Relaxed structures from a DFT study of F at the (21-31) twin boundary in hcp Ru

They can include metastable forms and reference structures, such as a clean host or a free molecule. Learned potentials proposed many of the starting structures, and made any amorphous part.

A slab (FRu168, net moment 2.8 μB), relaxed in r2SCAN with the first 24 atoms held:
169
Lattice="8.6692 6.1701 0 -6.474 6.1701 0 0 0 36.56" pbc="T T F"
Ru -3.426 5.297 16.71
Ru 1.621 5.297 16.71
Ru 6.669 5.297 16.71
Ru -2.357 2.965 16.772
Ru 2.691 2.965 16.772
Ru 1.265 9.135 16.772
Ru 0.242 3.263 17.549
Ru -1.184 9.433 17.549
Ru 3.864 9.433 17.549
Ru -5.107 6.9 17.895
Ru -0.059 6.9 17.895
Ru 4.989 6.9 17.895
Ru -2.416 6.271 18.692
Ru 2.632 6.271 18.692
Ru 7.679 6.271 18.692
Ru -1.924 2.556 19.03
Ru 3.123 2.556 19.03
Ru 1.697 8.726 19.03
Ru -0.541 4.71 19.712
Ru 4.506 4.71 19.712
Ru 3.08 10.88 19.712
Ru 0.541 2.297 19.809
Ru -0.885 8.467 19.809
Ru 4.162 8.467 19.809
Ru -5.606 5.985 6.494
Ru -0.562 5.988 6.494
Ru 4.488 5.984 6.496
Ru 0.577 3.571 6.617
Ru -0.858 9.738 6.617
Ru 4.202 9.749 6.622
Ru -1.927 3.945 7.255
Ru 3.119 3.945 7.256
Ru 1.695 10.111 7.257
Ru -0.898 1.529 7.423
Ru -2.326 7.699 7.425
Ru 2.73 7.7 7.419
Ru 1.644 1.752 8.114
Ru 0.22 7.924 8.111
Ru 5.266 7.919 8.11
Ru -3.784 5.565 8.198
Ru 1.262 5.566 8.197
Ru 6.313 5.562 8.196
Ru -1.263 5.819 8.943
Ru 3.785 5.82 8.943
Ru 2.359 11.989 8.942
Ru -0.165 3.413 9.081
Ru -1.592 9.583 9.081
Ru 3.457 9.58 9.081
Ru -2.701 3.724 9.815
Ru 2.346 3.725 9.814
Ru 0.921 9.895 9.814
Ru -3.04 7.486 9.978
Ru 2.008 7.487 9.978
Ru 7.055 7.486 9.977
Ru 0.909 1.616 10.702
Ru -0.517 7.787 10.701
Ru 4.531 7.786 10.703
Ru -4.491 5.386 10.828
Ru 0.557 5.386 10.827
Ru 5.604 5.385 10.828
Ru -1.967 5.671 11.559
Ru 3.081 5.671 11.559
Ru 1.655 11.841 11.558
Ru -0.889 3.26 11.706
Ru 4.158 3.261 11.706
Ru 2.732 9.431 11.706
Ru -3.419 3.568 12.401
Ru 1.629 3.569 12.402
Ru 0.202 9.738 12.402
Ru -3.765 7.316 12.572
Ru 1.283 7.316 12.571
Ru 6.331 7.316 12.572
Ru 0.184 1.429 13.315
Ru -1.242 7.599 13.315
Ru 3.806 7.599 13.315
Ru -5.232 5.206 13.444
Ru -0.185 5.206 13.444
Ru 4.863 5.206 13.444
Ru -2.7 5.505 14.167
Ru 2.347 5.505 14.167
Ru 7.395 5.505 14.168
Ru -1.617 3.085 14.281
Ru 3.431 3.084 14.281
Ru 2.004 9.254 14.281
Ru 0.881 3.383 14.972
Ru -0.545 9.553 14.972
Ru 4.503 9.553 14.972
Ru -4.456 7.173 15.223
Ru 0.592 7.173 15.223
Ru 5.639 7.173 15.223
Ru -0.496 1.285 15.956
Ru -0.884 5.069 16.049
Ru 4.163 5.07 16.049
Ru -1.922 7.455 15.956
Ru 3.125 7.455 15.956
Ru 2.737 11.239 16.049
Ru -3.025 4.407 20.517
Ru 2.023 4.407 20.518
Ru 0.597 10.577 20.518
Ru -4.125 6.785 20.626
Ru 0.923 6.786 20.627
Ru 5.971 6.786 20.628
Ru -0.169 0.355 21.379
Ru -1.595 6.526 21.378
Ru 3.452 6.526 21.378
Ru -1.254 2.749 21.593
Ru 3.795 2.749 21.592
Ru 2.368 8.92 21.592
Ru 1.266 2.453 22.279
Ru -0.161 8.624 22.278
Ru 4.888 8.623 22.282
Ru -4.868 4.863 22.374
Ru 0.179 4.861 22.371
Ru 5.226 4.862 22.371
Ru -2.345 4.566 23.11
Ru 2.702 4.566 23.112
Ru 1.276 10.736 23.113
Ru -3.411 6.968 23.262
Ru 1.636 6.967 23.262
Ru 6.684 6.967 23.262
Ru 0.538 0.506 23.983
Ru -0.888 6.675 23.981
Ru 4.159 6.674 23.982
Ru -0.538 2.926 24.151
Ru -1.964 9.096 24.153
Ru 3.08 9.094 24.151
Ru 1.991 2.623 24.86
Ru 0.563 8.793 24.859
Ru 5.609 8.794 24.856
Ru -4.139 5.029 24.986
Ru 0.912 5.03 24.991
Ru 5.958 5.032 24.992
Ru -1.615 4.739 25.73
Ru 3.434 4.742 25.732
Ru 2.008 10.913 25.732
Ru -2.681 7.144 25.861
Ru 2.363 7.147 25.863
Ru 7.413 7.147 25.87
Ru -5.204 6.843 26.585
Ru -0.161 6.846 26.59
Ru 4.892 6.844 26.582
Ru 0.178 3.086 26.747
Ru -1.245 9.262 26.747
Ru 3.806 9.261 26.754
Ru -2.326 2.773 27.478
Ru 2.716 2.759 27.481
Ru 1.284 8.945 27.478
Ru -3.433 5.175 27.611
Ru 1.617 5.172 27.615
Ru 6.666 5.182 27.62
Ru -0.898 4.919 28.338
Ru 4.144 4.923 28.362
Ru 3.097 7.281 28.447
Ru 2.717 11.106 28.353
Ru -0.533 1.145 28.471
Ru -1.955 7.262 28.457
Ru -4.459 7.034 29.137
Ru 0.56 7.056 29.137
Ru 5.604 7.058 29.137
Ru 0.952 3.294 29.292
Ru -0.479 9.468 29.301
Ru 4.544 9.458 29.275
Ru 3.453 2.937 29.938
Ru 2.015 9.1 29.943
Ru -1.63 2.908 29.993
Ru 2.327 5.347 30.068
Ru 7.376 5.35 30.068
Ru -2.69 5.369 30.086
F -1.942 4.229 31.643

A slab (FRu167, net moment 1.8 μB), relaxed in r2SCAN with the first 24 atoms held:
168
Lattice="8.6692 6.1701 0 -6.474 6.1701 0 0 0 36.56" pbc="T T F"
Ru -3.426 5.297 16.71
Ru 1.621 5.297 16.71
Ru 6.669 5.297 16.71
Ru -2.357 2.965 16.772
Ru 2.691 2.965 16.772
Ru 1.265 9.135 16.772
Ru 0.242 3.263 17.549
Ru -1.184 9.433 17.549
Ru 3.864 9.433 17.549
Ru -5.107 6.9 17.895
Ru -0.059 6.9 17.895
Ru 4.989 6.9 17.895
Ru -2.416 6.271 18.692
Ru 2.632 6.271 18.692
Ru 7.679 6.271 18.692
Ru -1.924 2.556 19.03
Ru 3.123 2.556 19.03
Ru 1.697 8.726 19.03
Ru -0.541 4.71 19.712
Ru 4.506 4.71 19.712
Ru 3.08 10.88 19.712
Ru 0.541 2.297 19.809
Ru -0.885 8.467 19.809
Ru 4.162 8.467 19.809
Ru -5.609 5.988 6.494
Ru -0.56 5.984 6.496
Ru 4.49 5.985 6.494
Ru 0.568 3.568 6.617
Ru -0.845 9.748 6.622
Ru 4.199 9.741 6.617
Ru -1.928 3.945 7.255
Ru 3.121 3.941 7.256
Ru 1.695 10.115 7.254
Ru -0.901 1.529 7.424
Ru -2.318 7.7 7.419
Ru 2.723 7.699 7.422
Ru 1.646 1.754 8.111
Ru 0.218 7.919 8.11
Ru 5.265 7.921 8.114
Ru -3.785 5.567 8.197
Ru 1.265 5.562 8.196
Ru 6.312 5.565 8.198
Ru -1.262 5.82 8.944
Ru 3.785 5.819 8.942
Ru 2.359 11.989 8.943
Ru -0.166 3.413 9.081
Ru -1.591 9.58 9.081
Ru 3.456 9.583 9.081
Ru -2.703 3.725 9.814
Ru 2.346 3.725 9.814
Ru 0.921 9.895 9.815
Ru -3.04 7.487 9.978
Ru 2.008 7.486 9.976
Ru 7.056 7.487 9.978
Ru 0.91 1.617 10.701
Ru -0.517 7.786 10.703
Ru 4.53 7.786 10.702
Ru -4.491 5.386 10.828
Ru 0.556 5.385 10.828
Ru 5.604 5.386 10.828
Ru -1.967 5.671 11.558
Ru 3.081 5.671 11.558
Ru 1.655 11.841 11.559
Ru -0.889 3.261 11.705
Ru 4.158 3.261 11.706
Ru 2.732 9.43 11.706
Ru -3.419 3.569 12.402
Ru 1.629 3.568 12.402
Ru 0.203 9.738 12.401
Ru -3.765 7.316 12.571
Ru 1.283 7.316 12.572
Ru 6.33 7.316 12.572
Ru 0.184 1.43 13.315
Ru -1.242 7.599 13.315
Ru 3.806 7.599 13.315
Ru -5.232 5.206 13.444
Ru -0.184 5.205 13.443
Ru 4.863 5.206 13.444
Ru -2.7 5.505 14.167
Ru 2.348 5.504 14.168
Ru 7.395 5.505 14.168
Ru -1.617 3.085 14.281
Ru 3.431 3.084 14.281
Ru 2.005 9.254 14.281
Ru 0.882 3.383 14.972
Ru -0.545 9.553 14.972
Ru 4.503 9.553 14.972
Ru -4.456 7.173 15.223
Ru 0.592 7.173 15.223
Ru 5.639 7.173 15.223
Ru -0.496 1.285 15.956
Ru -0.884 5.07 16.048
Ru 4.163 5.07 16.049
Ru -1.922 7.455 15.957
Ru 3.125 7.455 15.956
Ru 2.738 11.24 16.049
Ru -3.023 4.407 20.52
Ru 2.024 4.407 20.52
Ru 0.597 10.577 20.518
Ru -4.124 6.787 20.627
Ru 0.923 6.786 20.63
Ru 5.97 6.785 20.627
Ru -0.169 0.355 21.376
Ru -1.595 6.525 21.378
Ru 3.452 6.525 21.377
Ru 3.794 2.748 21.594
Ru -1.252 2.751 21.597
Ru 2.367 8.918 21.593
Ru 1.267 2.455 22.277
Ru -0.159 8.624 22.278
Ru 4.887 8.624 22.276
Ru -4.87 4.861 22.374
Ru 0.179 4.86 22.375
Ru 5.225 4.862 22.368
Ru -2.345 4.568 23.114
Ru 2.699 4.564 23.116
Ru 1.275 10.737 23.109
Ru -3.41 6.97 23.261
Ru 1.635 6.968 23.261
Ru 6.686 6.97 23.262
Ru 0.538 0.505 23.98
Ru -0.885 6.672 23.985
Ru 4.159 6.674 23.978
Ru -0.542 2.926 24.139
Ru 3.084 9.096 24.149
Ru -1.963 9.094 24.151
Ru 1.986 2.627 24.861
Ru 0.564 8.792 24.859
Ru 5.611 8.794 24.863
Ru -4.138 5.029 24.991
Ru 0.914 5.034 25.023
Ru 5.96 5.032 24.989
Ru -1.611 4.738 25.73
Ru 3.434 4.744 25.735
Ru 2.013 10.909 25.728
Ru -2.678 7.144 25.862
Ru 2.373 7.136 25.875
Ru 7.414 7.146 25.868
Ru -5.196 6.847 26.58
Ru 4.895 6.845 26.566
Ru -0.165 6.854 26.606
Ru -1.249 9.259 26.744
Ru 0.184 3.085 26.759
Ru 3.787 9.242 26.757
Ru -2.34 2.778 27.478
Ru 2.712 2.777 27.459
Ru 1.275 8.941 27.475
Ru -3.414 5.171 27.608
Ru 1.619 5.176 27.62
Ru 6.669 5.189 27.604
Ru 4.145 4.905 28.339
Ru 2.706 11.108 28.347
Ru -0.874 4.905 28.368
Ru 3.1 7.27 28.437
Ru -0.492 1.158 28.468
Ru -1.97 7.301 28.459
Ru -4.47 6.99 29.121
Ru 0.562 7.079 29.118
Ru 5.594 7.05 29.115
Ru 0.946 3.25 29.309
Ru -0.519 9.498 29.3
Ru 4.556 9.46 29.297
Ru 3.498 2.949 29.909
Ru 2.01 9.14 29.914
Ru -1.664 2.916 29.962
Ru -2.711 5.339 30.064
Ru 7.361 5.366 30.063
F 1.942 3.296 31.199

A slab (FRu167, net moment 0.8 μB), relaxed in r2SCAN with the first 24 atoms held:
168
Lattice="8.6692 6.1701 0 -6.474 6.1701 0 0 0 36.56" pbc="T T F"
Ru -3.426 5.297 16.71
Ru 1.621 5.297 16.71
Ru 6.669 5.297 16.71
Ru -2.357 2.965 16.772
Ru 2.691 2.965 16.772
Ru 1.265 9.135 16.772
Ru 0.242 3.263 17.549
Ru -1.184 9.433 17.549
Ru 3.864 9.433 17.549
Ru -5.107 6.9 17.895
Ru -0.059 6.9 17.895
Ru 4.989 6.9 17.895
Ru -2.416 6.271 18.692
Ru 2.632 6.271 18.692
Ru 7.679 6.271 18.692
Ru -1.924 2.556 19.03
Ru 3.123 2.556 19.03
Ru 1.697 8.726 19.03
Ru -0.541 4.71 19.712
Ru 4.506 4.71 19.712
Ru 3.08 10.88 19.712
Ru 0.541 2.297 19.809
Ru -0.885 8.467 19.809
Ru 4.162 8.467 19.809
F -0.084 1.214 5.426
Ru -5.611 5.938 6.491
Ru -0.644 5.889 6.533
Ru 4.49 5.976 6.494
Ru -0.83 9.74 6.621
Ru 4.156 9.789 6.628
Ru 3.153 3.899 7.33
Ru -1.906 4.024 7.26
Ru 1.681 10.091 7.269
Ru -0.913 1.511 7.395
Ru -2.293 7.671 7.433
Ru 2.745 7.696 7.412
Ru 1.685 1.792 8.104
Ru 0.235 7.921 8.115
Ru 5.262 7.937 8.107
Ru 1.251 5.546 8.23
Ru -3.774 5.571 8.207
Ru 6.312 5.577 8.204
Ru 3.79 5.822 8.943
Ru -1.247 5.821 8.993
Ru 2.356 11.988 8.954
Ru -0.169 3.416 9.074
Ru -1.591 9.592 9.082
Ru 3.456 9.577 9.09
Ru -2.711 3.724 9.808
Ru 2.335 3.728 9.817
Ru 0.926 9.891 9.816
Ru -3.053 7.489 9.977
Ru 2.008 7.472 9.964
Ru 7.059 7.482 9.959
Ru 0.9 1.613 10.683
Ru -0.524 7.788 10.701
Ru 4.532 7.785 10.704
Ru -4.492 5.387 10.829
Ru 0.565 5.377 10.837
Ru 5.606 5.386 10.831
Ru -1.968 5.673 11.569
Ru 3.082 5.672 11.564
Ru 1.654 11.845 11.56
Ru -0.885 3.256 11.677
Ru 4.157 3.265 11.709
Ru 2.73 9.43 11.707
Ru -3.413 3.569 12.397
Ru 1.63 3.565 12.409
Ru 0.202 9.74 12.404
Ru -3.769 7.315 12.569
Ru 1.282 7.32 12.572
Ru 6.328 7.316 12.583
Ru 0.183 1.435 13.31
Ru -1.245 7.599 13.314
Ru 3.803 7.599 13.315
Ru -5.232 5.206 13.444
Ru -0.186 5.204 13.446
Ru 4.865 5.206 13.446
Ru -2.7 5.505 14.168
Ru 2.347 5.503 14.167
Ru 7.396 5.501 14.17
Ru -1.617 3.087 14.276
Ru 3.431 3.084 14.283
Ru 2.004 9.253 14.28
Ru 0.881 3.381 14.971
Ru -0.543 9.552 14.972
Ru 4.503 9.553 14.971
Ru -4.457 7.173 15.224
Ru 0.59 7.172 15.222
Ru 5.64 7.174 15.216
Ru -0.497 1.285 15.954
Ru -0.885 5.069 16.049
Ru -1.923 7.454 15.957
Ru 3.125 7.454 15.957
Ru 4.163 5.069 16.05
Ru 2.738 11.24 16.05
Ru -3.024 4.407 20.518
Ru 2.024 4.407 20.519
Ru 0.597 10.577 20.519
Ru -4.125 6.785 20.627
Ru 0.923 6.786 20.627
Ru 5.971 6.786 20.627
Ru -0.169 0.356 21.378
Ru -1.595 6.526 21.378
Ru 3.452 6.526 21.377
Ru -1.253 2.749 21.593
Ru 3.795 2.749 21.593
Ru 2.368 8.919 21.593
Ru 1.266 2.454 22.278
Ru -0.16 8.624 22.278
Ru 4.888 8.624 22.278
Ru -4.869 4.862 22.37
Ru 0.179 4.862 22.371
Ru 5.226 4.862 22.371
Ru -2.346 4.566 23.112
Ru 2.702 4.566 23.112
Ru 1.276 10.736 23.112
Ru -3.411 6.968 23.261
Ru 1.637 6.968 23.261
Ru 6.684 6.968 23.261
Ru 0.539 0.504 23.981
Ru -0.888 6.674 23.982
Ru 4.16 6.674 23.983
Ru -0.538 2.925 24.153
Ru -1.964 9.095 24.153
Ru 3.083 9.095 24.153
Ru 1.99 2.623 24.861
Ru 0.564 8.793 24.861
Ru 5.611 8.793 24.861
Ru -4.138 5.031 24.992
Ru 0.91 5.03 24.992
Ru 5.958 5.031 24.992
Ru -1.613 4.742 25.731
Ru 3.435 4.742 25.731
Ru 2.008 10.912 25.731
Ru -2.683 7.145 25.863
Ru 2.366 7.146 25.863
Ru 7.413 7.145 25.862
Ru -5.206 6.844 26.584
Ru -0.158 6.845 26.582
Ru 4.89 6.846 26.582
Ru 0.179 3.086 26.747
Ru -1.249 9.256 26.748
Ru 3.8 9.256 26.748
Ru -2.333 2.77 27.479
Ru 2.714 2.773 27.48
Ru 1.287 8.943 27.48
Ru -3.43 5.178 27.617
Ru 1.618 5.179 27.616
Ru 6.666 5.18 27.616
Ru -0.522 1.111 28.45
Ru -0.902 4.924 28.36
Ru 4.144 4.927 28.361
Ru -1.949 7.282 28.445
Ru 3.101 7.285 28.449
Ru 2.72 11.092 28.362
Ru -4.49 7.056 29.14
Ru 0.555 7.056 29.138
Ru 5.611 7.057 29.143
Ru 0.953 3.303 29.304
Ru -0.474 9.473 29.303
Ru 4.575 9.469 29.302
Ru -1.59 2.937 29.939
Ru 3.456 2.931 29.943
Ru 2.02 9.097 29.944
Ru -2.723 5.345 30.066
Ru 2.32 5.348 30.066
Ru 7.369 5.344 30.064
